compound & space group & theory & theoretical bandgap [eV] \\
\hline
ordered MgS0.5Te0.5 & I-42d & evGW0@PBEsol & 3.95 \\